When Zn3MoN4 (space group Pmn21) is calculated with r²SCAN, the energy of formation is -0.4 eV per atom.